tetragonal Cu$_7$Ag$_3$ [P4/mmm] by r2SCAN → absorption cross section per unit volume of a small sphere in water from 400 to 700 nm 30 μm²/μm³, absorption cross section per unit volume of a small sphere in water from 700 to 1350 nm 1.1 μm²/μm³
rhombohedral Ca$_3$HgCl$_8$ [R-3m] by HSE06 → theoretical lowest direct bandgap 3.65 eV, theoretical electronic band gap E$_g$ with SOC included 3.61 eV, theoretical smallest direct gap including spin–orbit coupling (SOC) 3.61 eV
monoclinic NiCu [C2/m] by r2SCAN → second-order elastic constant C$_{46}$ 0.0 GPa
monoclinic Na$_3$YSc$_2$S$_6$ [C2/m] by r2SCAN → energy offset between the first and second valence bands 0.00 eV
monoclinic Pu(OH)$_2$Cl [P2$_1$/m] by r2SCAN → magnetic moment 0.00 μB/atom
CaNiGeN [P4/nmm] by r2SCAN → nearest-neighbour Ge–N distance 1.81 Å, nearest-neighbour Ni–Ge distance 2.34 Å, nearest-neighbour Ca–N distance 2.37 Å
monoclinic Ir$_3$Bi$_2$S$_2$ [C2/m] by r2SCAN → intensity reflection coefficient at 450 nm 46 %, intensity reflection coefficient at 550 nm 45 %, intensity reflection coefficient at 633 nm 44 %, intensity reflection coefficient at 650 nm 43 %
Cs2Cu3CoF10 [P-1] by r²SCAN+U → number of electrons in occupied 5p states per Cs atom 6.0, barycentre of the filled part of the Cs 5p band referenced to the valence band edge E$_v$ -6.52 eV, number of electrons in occupied 3d states per Cu atom 9.1, barycentre of the filled part of the Cu 3d band referenced to the valence band edge E$_v$ -3.77 eV, number of electrons in occupied 3d states per Co atom 7.1, barycentre of the filled part of the Co 3d band referenced to the valence band edge E$_v$ -2.03 eV
monoclinic Y$_4$ScIn [P2$_1$/m] by r2SCAN → density of states at the Fermi level 0.82 per eV per atom
orthorhombic Zr$_3$Au$_2$Zn$_9$ [Immm] by r2SCAN → shortest Zn–Zn bond length 2.37 Å, nearest-neighbour Au–Zn distance 2.57 Å, nearest-neighbour Zr–Zn distance 2.91 Å
tetragonal Pd$_2$CuAgAu$_4$ [P4/mmm] by r2SCAN → ⟨V$_{Bader}$⟩(Pd) 15.5 Å³, ⟨V$_{Bader}$⟩(Cu) 11.3 Å³, ⟨V$_{Bader}$⟩(Ag) 15.0 Å³, ⟨V$_{Bader}$⟩(Au) 17.9 Å³
monoclinic CaIrZnAl [C2/m] by r2SCAN → unscreened Drude ħω_p 4.05 eV, smallest eigenvalue of the unscreened plasma frequency tensor 2.11 eV, lowest plasmon excitation energy 14.29 eV, plasmonic quality factor −ε$_1$/ε$_2$ at 633 nm 0.21, fraction of incident sunlight absorbed by an opaque specimen 40 %, visible light transmittance of a 10 nm film 29 %
monoclinic Rh(Se$_2$O$_5$)(SeO$_4$) [Cc] by r2SCAN → volume 14.0 A^3/atom
monoclinic V$_2$Ni$_3$Pd$_2$ [C2/m] by r2SCAN → bulk resistivity times mean free path along the axis where the product is largest 28.9 ×10⁻¹⁶ Ω m²
PaIBr3 [C2/m] by r²SCAN+rVV10 → formation energy -1.48 eV/atom
tetragonal Ru$_2$AlSi [P4/mmm] by r2SCAN → ε$_2$ at 3 eV excluding the intraband (Drude) term 14, ε$_2$ at 5 eV excluding the intraband (Drude) term 7.3
ScNiP2 [P4/nmm] by r2SCAN → bulk resistivity times mean free path along the axis where the product is largest 48.2 ×10⁻¹⁶ Ω m²
tetragonal Pt$_{12}$InSn$_3$ [P4/mmm] by r2SCAN → ε$_2$ at 0.5 eV excluding the intraband (Drude) term 10, ε$_2$ at 0.75 eV excluding the intraband (Drude) term 16, ε$_2$ at 1 eV excluding the intraband (Drude) term 25, ε$_2$ at 1.25 eV excluding the intraband (Drude) term 33, ε$_2$ at 1.5 eV excluding the intraband (Drude) term 36, ε$_2$ at 2 eV excluding the intraband (Drude) term 44
FrCuVF₆ [No. 74] by r²SCAN+U → average partial charge on francium by Bader partitioning 0.96 e, average partial charge on copper by Bader partitioning 1.44 e, average partial charge on vanadium by Bader partitioning 2.13 e, average partial charge on fluorine by Bader partitioning -0.76 e
monoclinic VPt$_8$Zn$_2$ [C2/m] by r2SCAN → principal component of the electric field gradient at the vanadium site -1.85 ×10²¹ V/m², asymmetry parameter of the electric field gradient at V 0.85, magnitude of e²qQ/h at the V site 2.32 MHz, highest nuclear quadrupole resonance frequency of vanadium 0.460 MHz, principal component of the electric field gradient at the zinc site -2.23 ×10²¹ V/m², asymmetry parameter of the electric field gradient at Zn 0.44
triclinic ZnGa$_2$Te$_2$S$_2$ [P1] by r²SCAN+rVV10 → density of states effective mass for electrons 0.30 m_e, 300 K effective density of conduction-band states N$_C$ 4e+18 per cm³, CB1–CB2 separation 0.40 eV, m$_h$* 0.60 m_e, hole DOS mass m$_{dh}$ 1.9 m_e, hole effective density of states (Nv) at room temperature 6.8e+19 per cm³
cubic TiPtAuZn [F-43m] by r2SCAN → ε$_2$ at 3 eV excluding the intraband (Drude) term 12, ε$_2$ at 5 eV excluding the intraband (Drude) term 11
orthorhombic RbSmCdSe$_3$ [Cmcm] by r²SCAN+rVV10 shifted to the HSE06 gap → n(0) 2.34, ε$_{inf}$ 5.46, optical constant n at 589 nm 2.49, long-wavelength refractive-index anisotropy 0.115, refractive-index anisotropy at 589 nm 0.148, Abbe's number 10
MnPd12Pt3 [P4/mmm] by r2SCAN → total DOS at the Fermi energy calculated with SOC 1.35 per eV per atom
La2Pt7 [R-3m] by r2SCAN → ⟨V$_{Bader}$⟩(La) 19.9 Å³, ⟨V$_{Bader}$⟩(Pt) 18.9 Å³
orthorhombic Cs$_5$Nb$_2$S$_4$Br$_9$ [Immm] by r2SCAN → electronic band gap at the r2SCAN level without SOC 1.99 eV
K3Ag2PuBr9 [C2/m] by r²SCAN+U → bulk resistivity times mean free path along the axis where the product is largest 294 ×10⁻¹⁶ Ω m², spin polarization of the current 95 %
antiperovskite Mn$_4$N [Pm-3m] by r2SCAN → density of states at the Fermi level 0.44 per eV per atom
Li2ThSnSe4 [P2/m] by r²SCAN+rVV10 → number of electrons in occupied 4p states per Se atom 4.7, barycentre of the filled part of the Se 4p band referenced to the valence band edge E$_v$ -2.82 eV
triclinic C$_9$H$_{10}$HoN$_3$O$_9$ [P-1] by r²SCAN+rVV10 → in-plane effective electron mass m*$_e$,∥ 15 m_e, density of states effective mass for electrons 9.5 m_e, 300 K effective density of conduction-band states N$_C$ 7.4e+20 per cm³, CB1–CB2 separation 0.00 eV, m$_h$* 7.5 m_e, in-plane hole effective mass 5.0 m_e
tetragonal NbCuZn [I4mm] by r2SCAN → intensity reflection coefficient at 450 nm 53 %, intensity reflection coefficient at 550 nm 44 %, intensity reflection coefficient at 633 nm 42 %, intensity reflection coefficient at 650 nm 46 %
trigonal SrInSnH [P3m1] by r²SCAN+rVV10 shifted to the HSE06 gap → n(0) 3.69, ε$_{inf}$ 13.6, optical constant n at 589 nm 4.86, long-wavelength refractive-index anisotropy 0.603, refractive-index anisotropy at 589 nm 0.798, direct optical absorption onset E$_{onset}$ at 1 μm⁻¹ 1.26 eV